{"formula": "Ca4Al2Si2O11", "sg": "R-3c", "xc": "r²SCAN+rVV10", "density [g/cm³]": 3.65, "energy above competing phases [meV/atom]": 26, "cohesive energy [eV/atom]": 6.37}